DFT results

At the transition-state theory on ωB97M-V//r2SCAN+rVV10 level, bis(ethylcyclopentadienyl)ruthenium adsorbed on a full inhibitor layer of bis(dimethylamino)dimethylsilane (bound by SiMe2(NMe2)2 + H* → SiC4H12N* + C2H7N; 2.1 per nm²) on amorphous SiO2 with 4.1 OH per 100 Å² of surface (surface cell area 1.45 nm², p = 10 Pa) (remark: not checked against measurements; one patch of a glass that a learned potential made; the slab has a lower form; with estimated vibrations) shows a log10 of the equilibrium fractional coverage by the intact molecule, ignoring reactions (250 °C) of -6.4.